Formula & Symmetry & Case & Method & Remark & Result & observed \\
\hline
CaPtAl$_4$ & Cmcm & (110) surface, 8.1 Å film & MS0 & - & DOS within ~0.2 eV of E$_F$ 0.414 states/eV per atom & - \\
ZrAg$_4$ & Immm & (001) surface, 21.8 Å film & r2SCAN+SOC & - & DOS within ~0.2 eV of E$_F$ 0.438 states/eV per atom & - \\
Ti$_3$Ge & Cmcm & (100) surface, 9.0 Å film & WC & - & DOS within ~0.2 eV of E$_F$ 1.256 states/eV per atom & - \\
NbO$_2$ & P2$_1$/c & (001) surface, 7.6 Å film & vdW-DF-cx & - & DOS within ~0.2 eV of E$_F$ 0.406 states/eV per atom & - \\
Pt$_5$Al & P4/mmm & (101) surface, 10.8 Å film & r2SCAN meta-GGA & - & DOS within ~0.2 eV of E$_F$ 0.863 states/eV per atom & - \\
LaCoPdP$_2$ & P4/nmm & (110) surface, 6.2 Å film & HSE12 & - & DOS within ~0.2 eV of E$_F$ 0.323 states/eV per atom & - \\
Ca$_2$Rh & Fm$\bar{3}$m & (111) surface, 11.8 Å film & r2SCAN+D3(BJ)-ATM+SOC & - & DOS within ~0.2 eV of E$_F$ 0.851 states/eV per atom & - \\
Y2Sb & P4/nmm & (001) surface, 8.4 Å film & DFT-LDA & - & DOS within ~0.2 eV of E$_F$ 0.868 states/eV per atom & - \\
Mg$_2$ScSn$_3$ & Cmmm & (010) surface, 7.1 Å film & DFT (PBEsol) & - & DOS within ~0.2 eV of E$_F$ 0.465 states/eV per atom & - \\
Pd$_3$AgZn & C2/m & (001) surface, 7.0 Å film & HSE06 hybrid DFT & - & DOS within ~0.2 eV of E$_F$ 0.250 states/eV per atom & - \\
TiW & Cmme & (110) surface, 3.9 Å film & DFT (PBEsol) & - & DOS within ~0.2 eV of E$_F$ 1.806 states/eV per atom & - \\
Y$_2$Al$_3$Si$_2$ & C2/m & (001) surface, 19.3 Å film & r2SCAN+SOC & - & DOS within ~0.2 eV of E$_F$ 0.391 states/eV per atom & - \\
Cr$_2$GaC & R$\bar{3}$m & - & r2SCAN meta-GGA & - & DOS within ~0.2 eV of E$_F$ 0.888 states/eV per atom; Fermi velocity averaged over the Fermi surface 1.733 10⁵ m/s; near-E$_F$ spin polarization 57.32 %; largest single-site spin moment (m$_{max}$) 1.918 Bohr magnetons & - \\
TiTaAl & P6$_3$/mmc & - & DFT-LDA & - & DOS within ~0.2 eV of E$_F$ 0.426 states/eV per atom & - \\
Cd4SSe3 & C2/m & (010) surface, 5.9 Å film & DFT (PBEsol) & - & DOS within ~0.2 eV of E$_F$ 0.374 states/eV per atom & - \\
CaIrSn & P4/nmm & - & WC & - & DOS within ~0.2 eV of E$_F$ 0.494 states/eV per atom & - \\
Ti3Co2Cu3 & P-62m & (10-10) surface, 16.8 Å film & HSE06 hybrid DFT & - & DOS within ~0.2 eV of E$_F$ 0.375 states/eV per atom & - \\
rock salt DyS & - & - & HSE06 hybrid DFT & not the ground state & DOS within ~0.2 eV of E$_F$ 1.745 states/eV per atom; near-E$_F$ spin polarization -90.94 %; largest single-site spin moment (m$_{max}$) 4.260 Bohr magnetons & - \\
Hf$_3$C$_2$ & R$\bar{3}$m & (11$\bar{2}$0) surface, 6.5 Å film & HSE06 hybrid DFT & - & DOS within ~0.2 eV of E$_F$ 0.416 states/eV per atom & - \\
DyMn$_2$Ge$_2$ & I4/mmm & - & DFT (PBEsol) & - & DOS within ~0.2 eV of E$_F$ 1.846 states/eV per atom; near-E$_F$ spin polarization -76.03 %; largest single-site spin moment (m$_{max}$) 4.690 Bohr magnetons & ordered moment 10.2 μB (for Dy) \\
Co$_2$AlSi & - & (110) slab, about 8 Å thick (on the ordered crystal's own axes), with Zn for the outermost Al & r2SCAN meta-GGA & - & DOS within ~0.2 eV of E$_F$ 0.367 states/eV per atom; near-E$_F$ spin polarization -2.32 %; largest single-site spin moment (m$_{max}$) 0.962 Bohr magnetons & - \\
CaZn3Al & I4mm & (100) surface, 10.4 Å film & DFT (PBEsol) & - & DOS within ~0.2 eV of E$_F$ 0.508 states/eV per atom & - \\
W$_5$Mo & P4/mmm & - & HSE06 hybrid DFT & - & DOS within ~0.2 eV of E$_F$ 0.386 states/eV per atom & - \\
Y$_2$NiGe$_6$ & Amm2 & (010) surface, 7.9 Å film & r2SCAN meta-GGA & doubtful & DOS within ~0.2 eV of E$_F$ 0.396 states/eV per atom & - \\